Computed values

Calculations on cadmium selenide (CdSe) in R-3m with LAK yield a computed smallest valence-to-conduction band gap at the same k-point of 1.389 eV. Experimentally, CdSe (hexagonal, P63mc) has a band gap of 1.7 eV.

With DFT (r2SCAN), we obtain for Sr3MgFe2O9 in P-3m1 (-4.5% biaxial strain in the (0001) plane, other dimensions held) a net magnetic moment μ of 0.00 μB per atom.